Within r2SCAN+rVV10, the band of the scissor of NH2 bonded to Si (one mode per cell) at the reacting site after the step NH3(g) → NH2* + H* (at the two atoms of one dimer (bare Si and bare Si)) on bare silicon (001) surface with a 2×1 reconstruction (2.4 nm² cell) (remark: not checked against measurements; this method's intensities are noisy on Si and Ge, and weak ones by twofold or more; the product may have lower forms) is found to have an out-of-plane IR intensity per cell of 57 km/mol.

The band of the Si-O stretch of OH bonded to Si (mixed with the bend of OH bonded to Si; motion of the slab's own bonds; 4 modes per cell) at the reacting site before the step O-H* + HfCp(NMe2)3 → O-Hf(C5H5)(NMe2)2* + HNMe2 on (101) surface of α-cristobalite SiO2 with 4.9 Q³ silanols/nm² (1.6 nm² cell) was studied in rev-vdW-DF2 (remark: not checked against measurements), where its out-of-plane IR intensity per cell equals 400 km/mol.